Simulation summary

Crystal & Space group & Method & Remark & top zone-centre optical mode [cm^-1] \\
\hline
monoclinic VMoAs$_4$ & Cm & PET-OMat-S (machine-learned potential) & without LO-TO splitting & 303 \\
Ti3SiO & Cmcm & PBEsol & without LO-TO splitting & 527 \\
trigonal HfTiInN & P-3m1 & PET-MAD-S 1.6 (machine-learned potential) & without LO-TO splitting & 544 \\
hexagonal YNi$_2$Ge & P6$_3$/mmc & PBEsol & without LO-TO splitting & 260 \\
tetragonal MgY$_4$In$_3$ & I4/mmm & PBEsol & without LO-TO splitting & 235 \\
tetragonal Y$_2$ZrAs$_3$ & I4/mmm & PET-OMat-S (machine-learned potential) & without LO-TO splitting & 217 \\
orthorhombic Ta$_5$Pd & Cmmm & EAM (force field) & without LO-TO splitting & 174 \\
tetragonal MgNbPt$_2$ & P4/mmm & PBEsol & without LO-TO splitting & 298 \\
orthorhombic Y$_2$S$_2$Se & Immm & SevenNet-l3i5 (machine-learned potential) & without LO-TO splitting & 290 \\
tetragonal CaLa$_4$N$_4$ & I4/m & PET-OMat-S (machine-learned potential) & without LO-TO splitting & 397 \\
tetragonal Ta$_3$In & P4/mmm & SG4 & without LO-TO splitting & 185 \\
tetragonal Pt$_3$Ni$_2$Au & P4/mmm & PBEsol & without LO-TO splitting & 247 \\
tetragonal Cs$_2$IrClBr$_5$ & I4mm & MACE-MPA-0 (machine-learned potential) & without LO-TO splitting & 258 \\
orthorhombic Hf$_2$MoZn$_2$ & Cmmm & PET-MAD-S 1.6 (machine-learned potential) & without LO-TO splitting & 266 \\
monoclinic Zr$_5$Ru & C2/m & PBEsol & without LO-TO splitting & 205 \\
tetragonal Ti$_4$CoAg & P4/mmm & MACE-MPA-0 (machine-learned potential) & without LO-TO splitting & 298 \\